We ran PBE+D3(BJ) on a sheet of BiSbS$_{3}$ [Cm, No. 8] (2 layers) and found that its mean nearest-neighbour distance is 2.564 Å, its separation of the outermost nuclei along the surface normal is 15.48 Å and its mean layer spacing is 8.903 Å.

We ran PBE+D3(BJ) on substitutional Ta on the Ti site in TiSn$_{2}$S$_{6}$ [P$\bar{3}$m1, No. 164] (1 in 4) and found that its lattice parameter a is 3.574 Å, its unit-cell parameter c is 17.24 Å, its average bond length at the dopant site (6 nearest neighbors) is 2.481 Å and its per-atom volume change ΔV/V$_{0}$ is -0.072 %.

When substitutional Sb on the Te site in TiMoS$_{2}$Te$_{2}$ [P$\bar{6}$m2, No. 187] (1 in 8) is calculated with PET-OMat-S (machine-learned potential) (remark: doubtful: it includes the strain energy of another functional's geometry), the substitution energy is 1.01 eV.

When Ti$_{2}$N$_{2}$O [Cmc2$_{1}$, No. 36] is calculated with HSE06, the calculated energy band gap is 3.26 eV.

We ran PBEsol on the (11-20) surface of NaCrS2 [P-3m1] (5.3 Å film) and found that its E$_{vac}$ − E$_{F}$ is 4.07 eV.

When the (110) CsCl-type ScRu surface (4.5 Å film) is calculated with PW91, the N(E) within ~0.2 eV of E$_{F}$ is 1.769 states/eV per atom.

We ran PBEsol on ordered ZnTe$_{0.75}$Se$_{0.25}$ [P$\bar{4}$3m, No. 215] and found that its ΔE$_{f}$ is -0.45 eV atom⁻¹.

When the (010) ordered Mg$_{0.5}$Cd$_{0.25}$Zn$_{0.25}$O surface [Cm, No. 8] (8.4 Å film) is calculated with PBE, the E$_{surf}$ is 0.96 J/m².

We ran PBEsol on the (010) PtNiSi$_{2}$ surface [Pmn2$_{1}$, No. 31] (10.8 Å film) (remark: doubtful: it includes the strain energy of another functional's geometry) and found that its E$_{surf}$ is 2.04 J/m².

When MnHgSSe [P3m1] is calculated with PBEsol, the lattice parameter a is 4.145 Å, the unit-cell parameter c is 6.701 Å, the calculated density is 6.105 g/cm³, the mean nearest-neighbour distance is 2.445 Å and the min. internuclear distance is 2.347 Å.

We ran optB86b-vdW on ZrTi$_{2}$N$_{3}$ [I4/mmm, No. 139] and found that its N(E) within ~0.4 eV of E$_{F}$ is 0.416 states/eV per atom.

As measured, bulk AlSb (F-43m) has a band gap of 1.62 eV (300 K). We ran PBE0@PBE on the (10$\bar{1}$0) wurtzite aluminum antimonide surface (11.3 Å film) and found that its calculated energy band gap is 2.27 eV.